Simulation summary

Within LDA, SrCu3Ge4O12 (Im-3) ((001)-plane biaxial strain: +2%) is found to have a largest single-site spin moment (m_max) of 0.573 μ_B.